First-principles data

Q: What does optB88-vdW//rev-vdW-DF2 give for the HBr(a) → Br(a) + H(a) dissociation step on the N/Ti-terminated TiN(100) facet (remark: the same calculation in rev-vdW-DF2 missed its lab check; no saddle was found on the path; a reactant or product has no intact minimum)?
A: The E_max of the proposed path vs. gas-phase reactant is -0.35 eV.

Q: What does RPBE//rev-vdW-DF2 give for Zn(C2H5)Cl* dissociation to Zn(C2H5)* + Cl* at the (111) surface of rhodium (remark: no saddle, as the path falls straight to the products; a reactant or product has no intact minimum)?
A: The E_max of the proposed path vs. gas-phase reactant is -0.59 eV.

Task: estimate the RPBE//rev-vdW-DF2 result for the reaction RuO2* → RuO* + O* on Al-terminated RuAl(100) precovered with 20.5 O per nm² (1.07 nm² cell) (remark: the layer has a lower arrangement that the search missed; the surface itself rearranges; the layer rearranges into a higher form than its reference, and a lower one may exist; may include a further rebuilding of the surface; no saddle, and the path may rise further).
Answer: E_max of the proposed path vs. gas-phase reactant 1.76 eV

Task: estimate the rev-vdW-DF2 result for the dissociation of adsorbed MoCl5 into adsorbed MoCl4 and Cl on Si-precovered Mo(110) (10.7 Si atoms per nm²) (1.12 nm² cell) (remark: this method missed its lab check on clean surfaces' barriers; no saddle, as the path falls straight to the products).
Answer: E_max of the proposed path vs. gas-phase reactant -2.56 eV